Zn₄S₅F₃ (Imm2), on the lattice of Ni4S5F3 | DFT-PBE | density of states within about 0.4 eV of the Fermi level 0.223 states/eV per atom
WCr3O8 (Cmmm), -0.8% biaxial strain in the (001) plane | DFT-PBE | density of states within about 0.4 eV of the Fermi level 0.243 states/eV per atom | spin polarisation near the Fermi level 82.42 % | largest spin moment on one atom 2.695 μB
Ti₂VMoSi₈ (C222), +2.25% shear strain between [100] and [001] | DFT (LDA) | density of states within about 0.4 eV of the Fermi level 0.362 states/eV per atom | energy relative to the unstrained cell 2.963 meV/atom | shear stress 3.223 GPa
W3Mo3Co7 (R3m) | DFT-PBE | density of states within about 0.4 eV of the Fermi level 1.115 states/eV per atom | spin polarisation near the Fermi level -5.42 % | largest spin moment on one atom 0.930 μB
L10 PtNi | WC | density of states within about 0.4 eV of the Fermi level 1.709 states/eV per atom
HfNbIr₂O₈ (C2/m), +2% uniaxial strain along [001] | SCAN | density of states within about 0.4 eV of the Fermi level 0.273 states/eV per atom
Cd3Sn2CuO6 (P4mm) | DFT (r2SCAN) | density of states within about 0.4 eV of the Fermi level 0.177 states/eV per atom
TiTa₂NbO₈ (Immm), at 4 GPa | TPSS | density of states within about 0.4 eV of the Fermi level 0.506 states/eV per atom
WV₂ReS₈ (P-6m2), on the lattice of WMo2ReS8 | PBE+D3(BJ) | density of states within about 0.4 eV of the Fermi level 0.597 states/eV per atom
polarite (BiPd), -1.6% biaxial strain in the (100) plane | DFT-PBEsol | density of states within about 0.4 eV of the Fermi level 0.447 states/eV per atom | energy relative to the unstrained cell 2.735 meV/atom | mean in-plane stress, positive in tension -1.298 GPa
TiMo₃Ge₈ (Pm), -3% uniaxial strain along [100] | DFT-PBEsol | density of states within about 0.4 eV of the Fermi level 0.375 states/eV per atom | energy relative to the unstrained cell 10.48 meV/atom | uniaxial stress, positive in tension -7.232 GPa
Co₃Pd (P-3m1) | DFT-PBEsol | density of states within about 0.4 eV of the Fermi level 1.052 states/eV per atom | spin polarisation near the Fermi level -58.33 % | largest spin moment on one atom 1.920 μB
klockmannite CuSe (P63/mmc), +2.4% uniaxial strain along [0001], other dimensions held | optB88-vdW | density of states within about 0.4 eV of the Fermi level 0.329 states/eV per atom
HfZr₂CN₂ (C2/m) | DFT (r2SCAN) | density of states within about 0.4 eV of the Fermi level 0.260 states/eV per atom
Au₄Ga₄SSe₇ (P3m1), at 2 GPa | PBE+D3(BJ) | density of states within about 0.4 eV of the Fermi level 0.492 states/eV per atom
Ta₂MoReS₈ (Cm) | r2SCAN+D3(BJ) (remark: doubtful) | density of states within about 0.4 eV of the Fermi level 0.233 states/eV per atom
Ag5Bi3Sb4 (Pmm2) | DFT (LDA) | density of states within about 0.4 eV of the Fermi level 0.396 states/eV per atom
B₂NAs (P3m1), at 2 GPa | DFT (LDA) | density of states within about 0.4 eV of the Fermi level 0.175 states/eV per atom
Ta2MoCo9 (R3m), +1.6% biaxial strain in the (0001) plane | revPBE | density of states within about 0.4 eV of the Fermi level 0.980 states/eV per atom
Sc2Bi2AsCl (P3m1) | LDA+SOC | density of states within about 0.4 eV of the Fermi level 0.737 states/eV per atom
Si₈Ge₇C (F-43m), +2% biaxial strain in the (001) plane | GFN1-xTB (tight binding) | density of states within about 0.4 eV of the Fermi level 0.180 states/eV per atom | energy relative to the unstrained cell 6.051 meV/atom | mean in-plane stress, positive in tension 2.232 GPa
TaSiCSn (P3m1), at 20 GPa | WC | density of states within about 0.4 eV of the Fermi level 0.632 states/eV per atom
Hf₃VO₈ (Pmm2) | SCAN (remark: doubtful) | density of states within about 0.4 eV of the Fermi level 0.102 states/eV per atom | spin polarisation near the Fermi level 99.97 %
VPt₂Si₃ (Pmc2₁), +3% biaxial strain in the (001) plane, other dimensions held | DFT (LDA) | density of states within about 0.4 eV of the Fermi level 0.362 states/eV per atom | energy relative to the unstrained cell 32.28 meV/atom | mean in-plane stress, positive in tension 11.65 GPa
Au₂ZnSnSe₄ (Aem2) | DFT (LDA) | density of states within about 0.4 eV of the Fermi level 0.298 states/eV per atom
Co₆HfZr₂Si₆ (C2/m), +3% biaxial strain in the (100) plane, other dimensions held | DFT-PBE | density of states within about 0.4 eV of the Fermi level 0.693 states/eV per atom | energy relative to the unstrained cell 29.77 meV/atom | mean in-plane stress, positive in tension 10.88 GPa
Mo₃SnSe₈ (P-6m2), on the lattice of Mo3SnS8 | rev-vdW-DF2 | density of states within about 0.4 eV of the Fermi level 0.226 states/eV per atom
La₄Rh₃ (I-43d), +1.5% biaxial strain in the (110) plane | revPBE | density of states within about 0.4 eV of the Fermi level 0.585 states/eV per atom
AsP₂ (C2/m) | r2SCAN+rVV10 | density of states within about 0.4 eV of the Fermi level 0.331 states/eV per atom
Mn₂IrPd (C2/m) | revPBE | density of states within about 0.4 eV of the Fermi level 0.940 states/eV per atom | largest spin moment on one atom 3.167 μB
MoSTe (F-43m) | DFT-PBE | density of states within about 0.4 eV of the Fermi level 0.695 states/eV per atom
Cu₃Se₂Te (P3m1), +1% biaxial strain in the (0001) plane | DFT-PBEsol | density of states within about 0.4 eV of the Fermi level 0.344 states/eV per atom | energy relative to the unstrained cell 1.588 meV/atom | mean in-plane stress, positive in tension 1.324 GPa